Calculated properties

Calculations on tetragonal Rb2TiIBr5 (I4mm) with r2SCAN+rVV10 shifted to the HSE06 gap yield a n(E ⊥ c) at 589 nm of 2.39 and a refractive index n in the crystallographic c direction at λ = 589 nm of 2.53.
With r2SCAN+rVV10 shifted to the HSE06 gap, we obtain for orthorhombic La2AgAlTe5 (Cmc2_1) an a-axis refractive index at 589 nm of 3.83, an index of refraction for b-polarized light (589 nm) of 3.66 and a refractive index n in the crystallographic c direction at λ = 589 nm of 3.75.
Calculations on monoclinic LiCuCrF6 (C2/c) with r2SCAN+U shifted to the HSE06 gap yield an index of refraction for b-polarized light (589 nm) of 1.58, a refractive index n for 589 nm light polarised at 35° to the c axis of 1.58 and a refractive index at 589 nm for light polarized at 36° to a of 1.63.
Calculations on C6H6AgClN4O4 (P-1) with r2SCAN+rVV10 shifted to the HSE06 gap yield a refractive index at 589 nm for light polarized almost perpendicular to the bc plane of 1.60, an index of refraction at 29° to the b-axis for a wavelength of 589 nm of 1.83 and a refractive index n for 589 nm light polarised at 21° to the c axis of 1.92.
Calculations on CuPdSbS3 (P212121) with r2SCAN shifted to the HSE06 gap yield an a-axis refractive index at 589 nm of 3.56, an index of refraction for b-polarized light (589 nm) of 4.88 and a refractive index n in the crystallographic c direction at λ = 589 nm of 4.65.
Calculations on monoclinic Sr2Y4Cu2Fe2O13 (C2/c) with r2SCAN+U shifted to the HSE06 gap yield a RI (589 nm, ⊥ bc plane) of 2.04, a refractive index n in the crystallographic c direction at λ = 589 nm of 2.22 and an index of refraction for b-polarized light (589 nm) of 2.24.
With r2SCAN shifted to the HSE06 gap, we obtain for monoclinic RbCrVS3 (P2_1/m) a refractive index n in the crystallographic c direction at λ = 589 nm of 1.93, an index of refraction for b-polarized light (589 nm) of 2.02 and a RI (589 nm, ⊥ bc plane) of 2.54.
Calculations on Ca2NbMoO6 (C2/m) with r2SCAN+U shifted to the HSE06 gap yield a refractive index at 589 nm for light polarized almost perpendicular to the bc plane of 2.58, an index of refraction at 40° to the b-axis for a wavelength of 589 nm of 2.67 and a refractive index n for 589 nm light polarised at 40° to the c axis of 2.71.